Calculated properties

Calculations on Sr₂In₃Bi₂ intermetallic (C2/m) with PBEsol yield a wavenumber of the lowest-lying optical phonon at the Brillouin zone centre (negative if imaginary) of 30.99 cm^-1.

Calculations on the lanthanum iridium cobalt oxide LaIrCoO₆ (P312) with CHGNet 0.3.0 (machine-learned potential) yield a wavenumber of the lowest-lying optical phonon at the Brillouin zone centre (negative if imaginary) of 59.07 cm^-1.

With r2SCAN, we obtain for the iron aluminum silicide Fe₅Al₄Si (P4/mmm) (remark: doubtful: it relaxed to a cell whose proportions differ from the given one's by over 8%) a wavenumber of the lowest-lying optical phonon at the Brillouin zone centre (negative if imaginary) of 96.22 cm^-1.

Calculations on potassium hexahydridosilicate (P3̄m1) with PET-OMAD-S (machine-learned potential) yield a wavenumber of the lowest-lying optical phonon at the Brillouin zone centre (negative if imaginary) of 108.7 cm^-1.

With PBEsol, we obtain for Ti₆C₂N (P4₂/mnm) a wavenumber of the lowest-lying optical phonon at the Brillouin zone centre (negative if imaginary) of 99.40 cm^-1.

Calculations on SrAu2ZnGa (I-4m2) with PBEsol yield a wavenumber of the lowest-lying optical phonon at the Brillouin zone centre (negative if imaginary) of 54.81 cm^-1.

Calculations on the tungsten ruthenium boride WRuB₄ (P6̄m2) with PET-MAD-S 1.6 (machine-learned potential) yield a wavenumber of the lowest-lying optical phonon at the Brillouin zone centre (negative if imaginary) of 157.1 cm^-1.

With PBEsol, we obtain for TiV₂Mo intermetallic (Fm3̄m) a wavenumber of the lowest-lying optical phonon at the Brillouin zone centre (negative if imaginary) of 163.3 cm^-1.